We ran PBEsol on Hf2Pd (space group I4/mmm) (on the lattice of Hf2Au) and found that its ρab (phonon-limited, 300 K) is 31.17 micro-ohm cm, its phonon-limited resistivity along the c axis at 300 K is 31.36 micro-ohm cm, its EPC constant λ is 0.563 and its electron mean free path at 300 K is 4.961 nm.
We ran r2SCAN on W2VN3 (space group P-6m2) (on the lattice of Nb2VN3) (remark: doubtful) and found that its ρab (phonon-limited, 300 K) is 29.05 micro-ohm cm.
When C2NbTi (space group P4/mmm) is calculated with r2SCAN, the ρab (phonon-limited, 300 K) is 19.54 micro-ohm cm, the phonon-limited resistivity along the c axis at 300 K is 16.77 micro-ohm cm, the EPC constant λ is 0.586 and the electron mean free path at 300 K is 5.557 nm.
We ran PBEsol on C2HfTa (space group P4/nmm) (periodic 2/2 multilayer) and found that its ρab (phonon-limited, 300 K) is 22.45 micro-ohm cm, its phonon-limited resistivity along the c axis at 300 K is 23.40 micro-ohm cm, its EPC constant λ is 0.568 and its electron mean free path at 300 K is 6.108 nm.